Simulation summary

Compound  System  Functional  Remark  Core-level O 1s binding-energy shift (relative to its element's mean in the defect-free film, mean over the 5 sites where it's bonded to 1 In and 2 Zn) [eV]
amorphous InGaZnO4 (cooled at 270 K/ps)  hydroxyl's O at interstitial H (charge +1)  r2SCAN ΔSCF  a learned potential made the glass; without the cell's charged background, about 0.2 eV higher per unit of positive charge; some sites include a lasting rearrangement of the glass  1.48